Crystal & System & Method & Remark & Result \\
\hline
amorphous oxide with a metal composition of In:Ga:Zn = 1:3:2 & Ga atom (bonded to 4 O; 3.02 Å from the defect) at interstitial H (charge -1; as H on metal; nearest metals Ga at 1.5 Å, Zn at 2.6 Å, Ga at 3.0 Å, Ga at 3.0 Å and Ga at 3.1 Å) & r2SCAN meta-GGA & such values missed their lab check; a learned potential made the glass; usually not the lowest form at this charge & quadrupole coupling C_Q of ⁷¹Ga 21.0 MHz; field-gradient asymmetry η 0.56 \\
amorphous InGaZnO$_4$ with a low mass density of 5.53 g cm⁻³ & Ga atom (bonded to 4 O and 1 H; to 4 O without the defect; 1.97 Å from the defect) at interstitial H (charge -1; as H on metal; nearest metals Ga at 1.7 Å, Ga at 2.0 Å, Zn at 2.9 Å, Ga at 2.9 Å and Ga at 3.4 Å) & r2SCAN meta-GGA & such values missed their lab check; a learned potential made the glass; usually not the lowest form at this charge; includes a lasting rearrangement of the glass; the sign means little, as η is near 1 & quadrupole coupling C_Q of ⁷¹Ga -16.9 MHz; field-gradient asymmetry η 0.93 \\
non-crystalline Ga$_2$O$_3$ & Ga atom (bonded to 5 O at 1.81 to 2.10 Å), undefected host, quenched structure no. 3 & HSE06 on r²SCAN geometries & such values missed their lab check; a learned potential made the glass & quadrupole coupling C_Q of ⁷¹Ga -17.8 MHz \\
amorphous In-Ga mixed oxide with a molar In-to-Ga ratio of 1:5 & Ga atom (bonded to 4 O; 3.02 Å from the defect) at interstitial H (charge +1; as a hydroxyl; nearest metals In at 2.4 Å, Ga at 2.5 Å, In at 2.6 Å, Ga at 3.0 Å and Ga at 3.4 Å) & HSE06 on r²SCAN geometries & such values missed their lab check; a learned potential made the glass & quadrupole coupling C_Q of ⁷¹Ga 23.8 MHz \\
amorphous oxide with a metal composition of In:Ga:Zn = 2:2:1 & Ga atom (bonded to 5 O at 1.85 to 2.11 Å), undefected host, quenched structure no. 4 & LAK on r²SCAN geometries & such values missed their lab check; a learned potential made the glass & quadrupole coupling C_Q of ⁷¹Ga -14.6 MHz \\